- Ca8Sb5S (I-4): r2SCAN+rVV10 ⟨q_Bader⟩(Ca) 1.39 e, ⟨q_Bader⟩(Sb) -1.91 e, ⟨q_Bader⟩(S) -1.59 e
- NbOs3K2O12 (C2): r2SCAN meta-GGA ⟨q_Bader⟩(K) 0.92 e, ⟨q_Bader⟩(Os) 2.57 e, ⟨q_Bader⟩(Nb) 2.85 e, ⟨q_Bader⟩(O) -1.03 e
- FeCrB (Pnma): r2SCAN meta-GGA ⟨q_Bader⟩(Cr) 0.85 e, ⟨q_Bader⟩(Fe) 0.09 e, ⟨q_Bader⟩(B) -0.94 e
- C28H22CuN8O6 (P-1): r2SCAN+rVV10 ⟨q_Bader⟩(Cu) 1.15 e, ⟨q_Bader⟩(C) 0.34 e, ⟨q_Bader⟩(O) -1.25 e, ⟨q_Bader⟩(N) -1.03 e, ⟨q_Bader⟩(H) 0.23 e
- CrBaRbF6 (Imma): r2SCAN+U ⟨q_Bader⟩(Rb) 0.93 e, ⟨q_Bader⟩(Ba) 1.72 e, ⟨q_Bader⟩(Cr) 2.05 e, ⟨q_Bader⟩(F) -0.78 e
- AuTa2S6 (C2/m): r2SCAN+rVV10 ⟨q_Bader⟩(Au) 0.24 e, ⟨q_Bader⟩(Ta) 2.08 e, ⟨q_Bader⟩(S) -0.73 e
- RbSmSe2 (R-3m): r2SCAN+rVV10 ⟨q_Bader⟩(Rb) 0.79 e, ⟨q_Bader⟩(Sm) 1.89 e, ⟨q_Bader⟩(Se) -1.34 e
- DyPSeS3 (P-1): r2SCAN+rVV10 ⟨q_Bader⟩(Dy) 1.95 e, ⟨q_Bader⟩(P) 1.34 e, ⟨q_Bader⟩(Se) -0.63 e, ⟨q_Bader⟩(S) -0.89 e
- In2Pd3Mg3 (Immm): r2SCAN meta-GGA ⟨q_Bader⟩(Mg) 1.56 e, ⟨q_Bader⟩(Pd) -1.58 e, ⟨q_Bader⟩(In) 0.02 e
- ScAlO3 (scandium aluminate) (R-3): r2SCAN meta-GGA ⟨q_Bader⟩(Sc) 2.08 e, ⟨q_Bader⟩(Al) 2.59 e, ⟨q_Bader⟩(O) -1.56 e
- K3B12H12Cl (R-3m): r2SCAN meta-GGA ⟨q_Bader⟩(K) 0.89 e, ⟨q_Bader⟩(B) 0.50 e, ⟨q_Bader⟩(H) -0.65 e, ⟨q_Bader⟩(Cl) -0.86 e
- Na2Ba6Cr2Ru2O17 (P63/mmc): r2SCAN meta-GGA ⟨q_Bader⟩(Na) 0.88 e, ⟨q_Bader⟩(Ba) 1.62 e, ⟨q_Bader⟩(Cr) 2.05 e, ⟨q_Bader⟩(Ru) 2.01 e, ⟨q_Bader⟩(O) -1.15 e
- PaAg6Cl12 (R-3): r2SCAN+rVV10 ⟨q_Bader⟩(Ag) 0.68 e, ⟨q_Bader⟩(Pa) 2.64 e, ⟨q_Bader⟩(Cl) -0.56 e
- La3TcO7 (Cmcm): r2SCAN meta-GGA ⟨q_Bader⟩(La) 2.15 e, ⟨q_Bader⟩(Tc) 2.32 e, ⟨q_Bader⟩(O) -1.26 e
- LaBa2GeSe5 (Cmc2_1): r2SCAN+rVV10 ⟨q_Bader⟩(Ba) 1.47 e, ⟨q_Bader⟩(La) 1.83 e, ⟨q_Bader⟩(Ge) 0.76 e, ⟨q_Bader⟩(Se) -1.11 e
- Ni2Ge(BO3)2 (R-3): r2SCAN+U+rVV10 ⟨q_Bader⟩(Ni) 1.34 e, ⟨q_Bader⟩(Ge) 1.41 e, ⟨q_Bader⟩(B) 2.40 e, ⟨q_Bader⟩(O) -1.48 e
- SnInRh2 (I4/mmm): r2SCAN meta-GGA ⟨q_Bader⟩(Rh) -0.67 e, ⟨q_Bader⟩(In) 0.71 e, ⟨q_Bader⟩(Sn) 0.63 e
- LaSbO (C2/m): r2SCAN meta-GGA ⟨q_Bader⟩(La) 1.97 e, ⟨q_Bader⟩(Sb) -0.60 e, ⟨q_Bader⟩(O) -1.38 e
- Al2GaAg (C2/c): r2SCAN meta-GGA ⟨q_Bader⟩(Ag) -0.87 e, ⟨q_Bader⟩(Ga) -0.56 e, ⟨q_Bader⟩(Al) 0.71 e
- Pd5Sc3 (Cmmm): r2SCAN meta-GGA ⟨q_Bader⟩(Sc) 1.63 e, ⟨q_Bader⟩(Pd) -0.98 e
- AgCu2Sc2 (P4/mbm): r2SCAN meta-GGA ⟨q_Bader⟩(Sc) 1.56 e, ⟨q_Bader⟩(Cu) -1.14 e, ⟨q_Bader⟩(Ag) -0.84 e
- Fe2IrPd2Pt2 (C2/m): r2SCAN meta-GGA ⟨q_Bader⟩(Fe) 0.85 e, ⟨q_Bader⟩(Ir) -0.53 e, ⟨q_Bader⟩(Pd) -0.19 e, ⟨q_Bader⟩(Pt) -0.40 e
- RuCaO4 (P-1): r2SCAN meta-GGA ⟨q_Bader⟩(Ca) 1.65 e, ⟨q_Bader⟩(Ru) 2.19 e, ⟨q_Bader⟩(O) -0.96 e
- Sn3GaBa2 (Cm): r2SCAN meta-GGA ⟨q_Bader⟩(Ba) 1.23 e, ⟨q_Bader⟩(Ga) -0.48 e, ⟨q_Bader⟩(Sn) -0.66 e
- C18H15N3O (P-1): r2SCAN+rVV10 ⟨q_Bader⟩(C) 0.24 e, ⟨q_Bader⟩(H) 0.07 e, ⟨q_Bader⟩(O) -1.25 e, ⟨q_Bader⟩(N) -1.35 e
- ScNaK2I6 (R3): r2SCAN+rVV10 ⟨q_Bader⟩(K) 0.85 e, ⟨q_Bader⟩(Na) 0.86 e, ⟨q_Bader⟩(Sc) 1.83 e, ⟨q_Bader⟩(I) -0.73 e
- GaAu2Pd6 (P4_2/mnm): r2SCAN meta-GGA ⟨q_Bader⟩(Pd) -0.06 e, ⟨q_Bader⟩(Au) -0.19 e, ⟨q_Bader⟩(Ga) 0.76 e
- Sr2Mg12Zn7 (P-6): r2SCAN meta-GGA ⟨q_Bader⟩(Sr) 1.32 e, ⟨q_Bader⟩(Mg) 1.32 e, ⟨q_Bader⟩(Zn) -2.63 e
- MnFe3Cr2P6O24 (P1): r2SCAN+U ⟨q_Bader⟩(Mn) 1.97 e, ⟨q_Bader⟩(Fe) 2.04 e, ⟨q_Bader⟩(Cr) 2.00 e, ⟨q_Bader⟩(P) 3.90 e, ⟨q_Bader⟩(O) -1.48 e
- Al2Fe3Si3O12 (Cc): r2SCAN+U ⟨q_Bader⟩(Fe) 1.52 e, ⟨q_Bader⟩(Al) 2.61 e, ⟨q_Bader⟩(Si) 3.31 e, ⟨q_Bader⟩(O) -1.64 e
- BeSrAs2 (Fmm2): r2SCAN meta-GGA ⟨q_Bader⟩(Sr) 1.41 e, ⟨q_Bader⟩(Be) 1.56 e, ⟨q_Bader⟩(As) -1.48 e
- C9H8O4 (P-1): r2SCAN+rVV10 ⟨q_Bader⟩(C) 0.44 e, ⟨q_Bader⟩(H) 0.10 e, ⟨q_Bader⟩(O) -1.17 e